DFT results

## AgZn2GaO4 (No. 5)
DFT (r2SCAN) results
median optical transition energy: 6.042 eV
energy relative to the I-42m ordering: 16.77 meV/atom

## Sr2Y2O5 (P4/mmm)
DFT (PBEsol) results
median optical transition energy: 7.502 eV